DFT results

When tris(acetylacetonato)iridium adsorbed on bare Ru(0001) slab (A = 1.57 nm², P = 10 Pa) is calculated with transition-state theory on r2SCAN+rVV10 (remark: crowded by its periodic images; the adsorbed molecule has a nearly broken bond), the base-10 logarithm of the equilibrium fractional coverage of the intact adsorbate at 250 °C, without reactions is 0.0. When Mo(CO)6 adsorbed on a full inhibitor layer of butanethiol (bound by BuSH → C4H9S* + ½ H2; 5.6 per nm²), less one molecule per cell, on bare TiN(100) (1.78 nm² cell, gas at 10 Pa) is calculated with transition-state theory on optB88-vdW//r2SCAN+rVV10 (remark: not checked against measurements; the reference layer relaxed to a lower form; with estimated vibrations), the base-10 logarithm of the equilibrium fractional coverage of the intact adsorbate at 250 °C, without reactions is -8.0.